First-principles data

Within SOGGA11, a cadmium-for-indium substitution in In₂Sc₃Te₆ (#12) (1/6 substitution) (remark: doubtful: it includes the strain energy of another functional's geometry) is found to have a substitution energy E_sub of -0.12 eV.